compound; symmetry; functional; volume per atom [Å3/atom]
ZnAgLuTe3; No. 160; r2SCAN+rVV10; 29.6